Calculated properties

crystal & space group & method & remark & heat of formation [eV atom⁻¹] \\
\hline
CaMoS2Cl & I-4m2 & DFT-PBE & doubtful: it includes the strain energy of another functional's geometry & -1.1 \\
NiPt3SiGe3 & Pm & PET-OMat-S (machine-learned potential) & - & -0.5 \\
HgZnSe2 (mercury zinc selenide) & P3m1 & DFT-r2SCAN & - & -0.5 \\
In6Se5S & Cm & MACE-MPA-0+D3(BJ) (machine-learned potential) & - & -0.5 \\
ZrVC2 (zirconium vanadium carbide) & P4/mmm & PET-OMat-S (machine-learned potential) & - & -0.5 \\
Ir-In compound IrIn2 & Fddd & DFT-PBE & - & -0.1 \\
In2Ga2As3Sb & Pmm2 & PBE+D3(BJ) & doubtful: it includes the strain energy of another functional's geometry & -0.2 \\
AlGaPSb & R3m & rSCAN & doubtful: it includes the strain energy of another functional's geometry & -0.3 \\